Calculated properties

A vacancy–In defect pair (V_Ge–In_Ge) in diamond-cubic Ge in Fd-3m, #227 (at the measured lattice, charge 0, spin 1/2, about C2h symmetry, nucleus: Ge with 4 Ge at 2.45 to 2.46 Å, 6.34 Å from the atom with the most spin, mean of 2 alike) was studied in PBEsol on HSE06 geometries (remark: probably depends on the cell's size; sensitive to the k-mesh; the isotropic part lacks core polarization), where its isotropic hyperfine coupling A_iso of the ⁷³Ge nucleus equals -4.48 MHz and its ⁷³Ge anisotropic hf coupling A_aniso (A∥ = A_iso + 2A_aniso) equals -0.15 MHz. An interstitial Ag atom (Ag_i) in ordered Mg0.5Zn0.5O in Pmc21, #26 (ordered structure, atoms exchanged with the bulk elements) was studied in rev-vdW-DF2 with HSE06 band edges (remark: a lower state may be missing; not checked against measurements), where its defect formation enthalpy with the Fermi energy at midgap equals 3.36 eV and its equilibrium charge state for a mid-gap Fermi level equals 1 e. the reaction Hdmap* → dmap* + H* on Al-terminated NiAl(100) (Hdmap: 1-dimethylamino-2-propanol, dmap: 1-dimethylamino-2-propoxide) was studied in r2SCAN+rVV10//rev-vdW-DF2 (remark: the same calculation in rev-vdW-DF2 missed its lab check), where its Ea from the adsorbed reactant equals 0.18 eV and its Ea,app (from the gas-phase reactant) equals -1.62 eV. Within r2SCAN+rVV10, TMIn adsorbed on the clean Cu(110) surface (coverage 0.93 per nm², reacted: split into InCH3 (on Cu) and 2 × CH3 (on Cu), 2 In-C bonds opened) (remark: this method missed its lab check) is found to have an adsorption energy of the reacted state relative to the gas-phase molecule (negative if exothermic) of -2.93 eV. C on O's site next to Y on Hf's site in HfO2 in Pca21 (in its lowest form at each charge) was studied in r2SCAN meta-GGA (remark: its two charges lie on unlike sites or axes; not checked against measurements), where its trap level Et − Ev (1+/0) equals 2.27 eV, its rate of change with pressure of ET − EV for the (+1/0) level equals -10 meV/GPa and its linear pressure coefficient of E_CBM − ε(+1/0) equals 21 meV/GPa. Within r2SCAN meta-GGA, cleavage fracture on (110) planes in Pb in Fm-3m, #225 (interlayer spacing 1.77 Å at the cleavage plane) is found to have a rigid decohesion energy at an opening of 0.15 Å of 0.016 J m⁻², a rigid decohesion energy at an opening of 0.3 Å of 0.054 J m⁻², a rigid decohesion energy at an opening of 0.45 Å of 0.105 J m⁻², a rigid decohesion energy at an opening of 0.6 Å of 0.164 J m⁻², a rigid decohesion energy at an opening of 0.8 Å of 0.247 J m⁻² and a rigid decohesion energy at an opening of 1.05 Å of 0.350 J m⁻². Within r2SCAN meta-GGA, a vacancy on the Zn sublattice (V_Zn) in ZnTe in F-43m, #216 (overall spin moment 1 μB when the defect charge is -1, 0 μB when it is -2) (remark: depends on the cell's size; such barriers missed their lab check, and real ones can be far lower) is found to have a Marcus barrier height for hole trapping at the defect with charge -2 of 0.29 eV. A Zn atom (bonded to 4 O; 2.90 Å from the defect) at interstitial H (charge +1; as a hydroxyl; nearest metals Zn at 2.3 Å, Zn at 2.4 Å, In at 2.5 Å, In at 2.7 Å and Zn at 2.9 Å) in amorphous In-Zn-O with In:Zn = 1:5 was studied in r2SCAN meta-GGA (remark: such values missed their lab check; a learned potential made the glass), where its ⁶⁷Zn NMR quadrupolar coupling parameter C_Q equals -20.3 MHz and its EFG asymmetry parameter η equals 0.63. Within r2SCAN+rVV10//rev-vdW-DF2, the reaction Al(C2H5)2(acac)* → Al(C2H5)2* + acac* on Al/Cu-terminated θ-CuAl2(101) (acac: acetylacetonate) (remark: the same calculation in rev-vdW-DF2 missed its lab check; the barrier may be far too high, as the path may not begin at the reactant's lowest pose; DFT didn't follow the whole path) is found to have an Ea from the adsorbed reactant of 0.81 eV and an Ea,app (from the gas-phase reactant) of -0.57 eV. a (100) slab in vacuum with 8 cation layers cleaved from bulk rock-salt GaN (space group Fm-3m) (2×2 in-plane cell, uptake of 2 HF per face per 36 Å²) was studied in r2SCAN+rVV10 (remark: not checked against measurements; the film left that phase as it relaxed, and what it became depends on the search; sensitive to the arrangement of H; the k-mesh can miss a band edge), where its mean IE of the two faces equals 7.46 eV, its electron affinity E_vac − EC (avg. of both sides) equals 5.68 eV and its calculated band-gap energy (counting any surface states) equals 1.77 eV. the reaction Rh(acac)(cod)* + O* → Rh(CH3C(O)CHC(CH2)O)(cod)* + OH* on Rh(100) (acac: acetylacetonate, cod: 1,5-cyclooctadiene) was studied in optB88-vdW//rev-vdW-DF2 (remark: the same calculation in rev-vdW-DF2 missed its lab check), where its activation energy Ea (reference: reactants adsorbed separately) equals 1.01 eV. An O atom (bonded to 2 In, 1 Ga and 1 Zn; 3.05 Å from the defect) at interstitial H (charge -1; as H on metal; nearest metals In at 1.8 Å, Ga at 1.9 Å, In at 2.5 Å, Zn at 2.6 Å and In at 3.2 Å) in amorphous InGaZnO_x (In/Ga/Zn molar ratio 2/3/1) was studied in r2SCAN meta-GGA (remark: not checked against measurements; a learned potential made the glass; usually not the lowest form at this charge; without the cell's charged background, about 0.2 eV higher per unit of positive charge; with the core hole its sign may differ), where its initial-state O 1s core-level binding energy shift relative to the O average in the defect-free film equals -0.32 eV and its O 1s BE shift (initial state only, same atom, defective minus pristine) equals -0.16 eV. Within r2SCAN meta-GGA, a Zn atom (bonded to 3 O; to 4 O without the defect; 2.59 Å from the defect) at an O vacancy (charge 0; the missing O was bonded to 2 Ga and 1 Zn; nearest metals Ga at 1.6 Å, Ga at 1.7 Å, Zn at 2.6 Å, Ga at 3.0 Å and Ga at 3.3 Å) in amorphous Ga-Zn-O with Ga:Zn = 5:1 (remark: not checked against measurements; a learned potential made the glass; with the core hole its sign may differ) is found to have an initial-state Zn 1s core-level binding energy shift relative to the Zn average in the defect-free film of 0.89 eV and a Zn 1s BE shift (initial state only, same atom, defective minus pristine) of 0.62 eV. Within PBEsol on r2SCAN geometries, Be on Zr's site in amorphous Zr41Si11N48 (mean over sites) (remark: not checked against measurements; a learned potential made the glass; other atoms move most in some hops; some hops don't start from their lowest state; sites were chosen for an easy hop of the host's atom) is found to have a migration barrier into a neighboring Zr vacancy of 0.94 eV. An O atom (bonded to C and Hf) of intact adsorbed Hf(OtBu)4 on bare Mo(110) (coverage 0.65 per nm²) was studied in r2SCAN ΔSCF on r2SCAN+rVV10 geometries (remark: not checked against measurements), where its core-level O 1s binding-energy shift (relative to O bonded to C and Hf in gaseous Hf(OtBu)4, after adding the adsorbate-free surface's work function) equals -0.49 eV, its initial-state part of the O 1s shift (relative to O bonded to C and Hf in gaseous Hf(OtBu)4, after adding the adsorbate-free surface's work function) equals 1.32 eV and its final-state (screening) part of the O 1s shift (relative to O bonded to C and Hf in gaseous Hf(OtBu)4, after adding the adsorbate-free surface's work function) equals -1.81 eV. Within binary-encounter-Bethe (BEB) theory on G0W0 levels//ωB97X-D3(BJ), gaseous PMe2 (name: dimethylphosphorus) (remark: not checked against measurements) is found to have a total electron-impact ionization cross section at 10 eV of 0.275 Å², a total electron-impact ionization cross section at 12 eV of 0.882 Å², a total electron-impact ionization cross section at 15 eV of 2.03 Å², a total electron-impact ionization cross section at 20 eV of 4.54 Å², a total electron-impact ionization cross section at 30 eV of 7.90 Å² and a total electron-impact ionization cross section at 50 eV of 10.3 Å². The reaction O-H* + AlMe3 → O-AlMe2* + CH4 (first ligand exchange) on α-cristobalite SiO2(101) bearing 2.4 OSiMe3 groups and 2.4 OH groups per nm² (simulation box cross-sectional area: 1.63 nm2) was studied in HSE06-D3(BJ)//r2SCAN+rVV10 with a CCSD(T) cluster correction (remark: r2SCAN+rVV10 missed its lab check on barriers; includes a rearrangement after desorption), where its overall energy barrier including desorption (largest rise from any state to a subsequent one) equals 0.67 eV. Within harmonic transition-state theory on rev-vdW-DF2, the reaction CH2C(C)NH2* → CHC(C)NH2* + H* on Co/Si-terminated CoSi2(110) (remark: this method missed its lab check on barriers) is found to have a 200 °C forward rate constant, log10(k/s⁻¹) of 9.9, a 300 °C forward rate constant, log10(k/s⁻¹) of 10.7, a 400 °C forward rate constant, log10(k/s⁻¹) of 11.2 and a log10 kb (s⁻¹ per site, unit coverages) at 300 °C of 9.7. TiSi2(s) formation via TiF4(g) + 8 SiH2I2(g) → TiSi2(s) + 4 SiI4(g) + 2 SiF2(g) + 8 H2(g) was studied in CCSD(T) with measured sublimation enthalpies and rev-vdW-DF2's formation energy of the solid, where its heat of reaction at 298 K (ΔH) equals 0.75 eV. Within optB86b-vdW on r2SCAN geometries, substitutional Ca on the Ru site (Ca_Ru) in RuAl in Pm-3m, #221 (remark: not checked against measurements) is found to have a Ca impurity formation energy, referenced to bulk Ca and bulk Ru of 2.17 eV. Within transition-state theory on rev-vdW-DF2//r2SCAN+rVV10, the etch step CF3I(g) → CF3 (on 1 O) + I (on 1 Al), with the surface's O-Al and O-Al formed, and O-Al parted (CF3I breaking its C-I bond) on clean amorphous Al2O3 surface (simulation box with 1.11 nm² in-plane area) (remark: not checked against measurements; one patch of a glass that a learned potential made) is found to have a log₁₀[r(1 Torr, 25 °C)/s⁻¹] for reaction from the gas phase (r per free site) of -12.8, a log₁₀[r(1 Torr, 250 °C)/s⁻¹] for reaction from the gas phase (r per free site) of -6.7, a log₁₀[r(1 Torr, 600 °C)/s⁻¹] for reaction from the gas phase (r per free site) of -3.3, a log10 k (k in s⁻¹, reaction from the adsorbed state, 25 °C) of -9.2, a log10 k (k in s⁻¹, reaction from the adsorbed state, 250 °C) of 0.1 and a log10 k (k in s⁻¹, reaction from the adsorbed state, 600 °C) of 5.1. An O atom (bonded to 1 Si at 1.86 Å and 3 W at 2.09 to 2.31 Å; bonded to the added Si; 1.4 Å outside the electrode's outer plane) at Si on Hf's site (2.8 Å into the monoclinic HfO2(010) from the electrode's outer plane) in a stack of monoclinic HfO2(010) between W(110) electrodes was studied in r2SCAN ΔSCF (remark: atoms' shifts narrowly missed their lab check; one small model of the interface; includes a wider rearrangement of the stack; atoms move off their sites; the oxide's binding energies are probably too high), where its O 1s BE (vs. EF, calibrated to one measured line) equals 531.18 eV. A surface Ti atom (bonded to 4 O, and to O of the adsorbate; 1.5 Å below the adsorbate-free surface's top heavy atom) beside reacted acetone (turned into C3H7O2 (with OH from the slab, on Ti)) on hydroxylated anatase TiO2(001), with 4.7 terminal OH per nm² (coverage 0.78 per nm²) was studied in HSE06 ΔSCF on r2SCAN+rVV10 geometries (remark: the real surface's full reconstruction is left out; its calibration, in a metal, may not carry over; other products may be lower; less sure for a transition metal in a compound), where its Ti 2p3/2 core ionization energy (relative to the vacuum level of the surface with no adsorbate, calibrated using one experimental peak) equals 463.37 eV. Within r2SCAN+rVV10, a surface Zn atom (bonded to 3 O, and to S of the adsorbate; 1.4 Å below the adsorbate-free surface's top heavy atom) beside intact adsorbed H2S on hydroxylated wurtzite ZnO(0001), with 5.6 bridging OH per nm² (coverage 0.92 per nm²) (remark: the slab has an unscreened polarization field; at best metastable, as a reacted form is lower; a bond of the surface opens) is found to have a distance from Zn to its nearest bonded O neighbour of 1.92 Å, a d_max(Zn–O) of 1.94 Å and an interatomic distance of the Zn-S bond (substrate to adsorbate) of 2.49 Å.